Computed values

r2SCAN run on Ti2Ag (I4/mmm), at 1.5 GPa finished: density of electronic states g(E) within roughly 0.2 eV on either side of the Fermi level = 0.621 states/eV per atom, average Fermi velocity = 3.636 10⁵ m/s
HSE06 run on Hf2ZrTiN4Br4, sheet, +2.25% biaxial strain in its plane (remark: doubtful) finished: electron affinity (EA) = 4.87 eV
MACE-MPA-0 (machine-learned potential) run on yttrium manganese niobium germanide YMn₃Nb₃Ge₆ (P6mm), -0.8% biaxial strain in the (0001) plane finished: energy relative to the unstrained structure = 1.727 meV atom⁻¹, average in-plane stress (σ_xx + σ_yy)/2 (tensile > 0) = -2.043 GPa
PBEsol run on potassium copper antimonide K₂CuSb (Cmcm), -1% biaxial strain in the (001) plane finished: electron effective mass m* = 0.42 mₑ
SevenNet-l3i5 (machine-learned potential) run on TaZrCN (R3m) finished: cell volume per atom = 11.8 Å³ per atom
LDA run on LiCuAl₂ intermetallic (Fm3̄m) (remark: without LO-TO splitting) finished: highest Γ-point phonon frequency = 446 cm-1
r2SCAN run on PtPdZn₂ intermetallic (Pmmm), +2% biaxial strain in the (001) plane finished: DOS at the Fermi level = 0.194 states/eV per atom, average Fermi velocity = 11.47 10⁵ m/s
optB88-vdW run on Fe₆PtNi intermetallic (P4/mmm), -1% biaxial strain in the (001) plane finished: net magnetization = 2.09 Bohr magnetons per atom
PBE run on cubic ZnS, +1.5% biaxial strain in the (001) plane finished: calculated band gap E_g = 2.10 eV; vs experiment: unstrained ZnS (β, F-43m): band gap = 3.6 eV (0 K)
PBEsol run on MgGeSb₂ (Pna2₁) finished: lattice parameter a = 7.605 Å, cell parameter along the b axis = 9.012 Å, c-axis length = 7.289 Å, density = 4.527 g cm⁻³, average nearest-neighbor distance = 2.676 Å, shortest Ge–neighbor distance in the first coordination shell = 2.631 Å
PBE run on indium gallium oxide In₃GaO₆ (R3), +1.5% shear strain between [11-20] and [0001] (remark: doubtful) finished: reciprocal of the direction-averaged inverse hole effective mass = 1.650 mₑ
PBEsol run on CdHgSSe (P3m1) (remark: doubtful) finished: G_H = 14.39 GPa, isotropic Young's modulus in the Voigt–Reuss–Hill (VRH) scheme = 39.74 GPa, elastic stiffness constant C11 = 76.13 GPa, elastic stiffness constant C12 = 50.03 GPa, elastic stiffness constant C13 = 40.44 GPa, elastic stiffness constant C33 = 88.21 GPa
SCAN run on tantalum vanadium silicide Ta₂VSi₆ (C222), +3% biaxial strain in the (001) plane finished: density of electronic states g(E) within roughly 0.2 eV on either side of the Fermi level = 0.372 states/eV per atom
MACE-MPA-0+D3(BJ) (machine-learned potential) run on In₈PAs₇ (I4̄2m) finished: elastic stiffness constant C44 = 32.69 GPa
TPSS run on 4H-SiC finished: reciprocal of the direction-averaged inverse hole effective mass = 0.631 mₑ; vs experiment: hole mass = 1 m_e (4H, 300 K)
PBE run on yttrium tantalum copper silicide YTaCu₂Si₄ (P4mm) finished: cell volume per atom = 16.0 Å³ per atom